{"compound": "B2 RuTi", "system": "(1 1 0) surface plane", "method": "PET-MAD", "MLIP molecular adsorption energy of N2 (MLIP-relaxed structures) [eV]": -1.52}